- monoclinic Cd2Sn2AsP3 (C2, No. 5): r2SCAN+rVV10 and r2SCAN maximum longitudinal piezoelectric stress coefficient 0.10 C/m2, highest longitudinal piezoelectric charge constant d 1.2 pC/N, max. shear d coefficient 2.8 pC/N, absolute value of the hydrostatic piezoelectric modulus d_h 0.2 pC/N, largest longitudinal piezoelectric voltage constant 9.9 mV m/N, maximum k_t² 0.1 %
- orthorhombic yttrium oxyborate (Y3BO6) (Cmc2_1, No. 36): r2SCAN meta-GGA maximum longitudinal piezoelectric stress coefficient 0.93 C/m2, highest longitudinal piezoelectric charge constant d 4.9 pC/N, max. shear d coefficient 8.8 pC/N, absolute value of the hydrostatic piezoelectric modulus d_h 4.9 pC/N, largest longitudinal piezoelectric voltage constant 37.9 mV m/N, maximum k_t² 2.7 %
- orthorhombic Ca3Ti2O7 (Imm2, No. 44): r2SCAN meta-GGA maximum longitudinal piezoelectric stress coefficient 8.16 C/m2, highest longitudinal piezoelectric charge constant d 63.7 pC/N, max. shear d coefficient 62.0 pC/N, absolute value of the hydrostatic piezoelectric modulus d_h 40.5 pC/N, largest longitudinal piezoelectric voltage constant 59.2 mV m/N, maximum k_t² 42.2 %
- monoclinic ordered In0.25Ga0.75N (Cm, No. 8): r2SCAN meta-GGA maximum longitudinal piezoelectric stress coefficient 0.79 C/m2, highest longitudinal piezoelectric charge constant d 3.3 pC/N, max. shear d coefficient 6.1 pC/N, absolute value of the hydrostatic piezoelectric modulus d_h 0.4 pC/N, largest longitudinal piezoelectric voltage constant 33.2 mV m/N, maximum k_t² 1.7 %
- ZnInGaTeS3 (P1): r2SCAN+rVV10 and r2SCAN maximum longitudinal piezoelectric stress coefficient 0.38 C/m2, highest longitudinal piezoelectric charge constant d 5.2 pC/N, max. shear d coefficient 9.6 pC/N, absolute value of the hydrostatic piezoelectric modulus d_h 1.1 pC/N, largest longitudinal piezoelectric voltage constant 62.7 mV m/N, maximum k_t² 1.8 %
- B3 beryllium telluride: r2SCAN meta-GGA maximum longitudinal piezoelectric stress coefficient 0.29 C/m2, highest longitudinal piezoelectric charge constant d 2.7 pC/N, max. shear d coefficient 4.8 pC/N, absolute value of the hydrostatic piezoelectric modulus d_h 0.0 pC/N, largest longitudinal piezoelectric voltage constant 37.3 mV m/N, maximum k_t² 0.9 %
- chalcopyrite CuBSe2: r2SCAN meta-GGA maximum longitudinal piezoelectric stress coefficient 0.12 C/m2, highest longitudinal piezoelectric charge constant d 0.8 pC/N, max. shear d coefficient 3.3 pC/N, absolute value of the hydrostatic piezoelectric modulus d_h 0.0 pC/N, largest longitudinal piezoelectric voltage constant 9.6 mV m/N, maximum k_t² 0.1 %
- Zn5TeSe4 (R3m): r2SCAN meta-GGA maximum longitudinal piezoelectric stress coefficient 0.06 C/m2, highest longitudinal piezoelectric charge constant d 0.7 pC/N, max. shear d coefficient 1.1 pC/N, absolute value of the hydrostatic piezoelectric modulus d_h 0.4 pC/N, largest longitudinal piezoelectric voltage constant 7.5 mV m/N, maximum k_t² 0.0 %